At the r²SCAN level, Pt<sub>2</sub>HfO<sub>6</sub> (platinum hafnium oxide) [P-31m] shows a hole mass (in the ab plane) of 4.2 m_e and a hole mass (along c) of 2.6 m_e.